Computed values

compound & space group & case & functional & remark & ⁹¹Zr Fermi contact term A_iso [MHz] \\
\hline
HfZrO4 (HZO) & Pc & substitutional tungsten on the hafnium site complexed with substitutional yttrium on the hafnium site, polar orthorhombic phase, Hf and Zr in alternate (001) planes, charge 0, spin 1/2, about C1 symmetry, nucleus: Zr with 7 O at 2.02 to 2.27 Å, 3.41 Å from the atom with the most spin & r2SCAN on HSE06 geometries & hardly checked against measurements for such a metal; the isotropic part is numerically unsure by about 3 MHz; the isotropic part lacks core polarization; in a test radical the isotropic part was over 25% off the all-electron value & -5.19 \\
m-zirconium dioxide & - & substitutional carbon on the oxygen site complexed with substitutional silicon on the zirconium site, charge -1, spin 1/2, on the O site with 4 Zr at a mean 2.21 Å, about C1 symmetry, nucleus: Zr with 6 O at 2.04 to 2.30 Å and 1 C at 2.38 Å, 2.38 Å from the atom with the most spin & r2SCAN on HSE06 geometries & this charge is never the stable one; the isotropic part is numerically unsure by about 3 MHz; the isotropic part lacks core polarization; in a test radical the isotropic part was over 25% off the all-electron value & -57.4 \\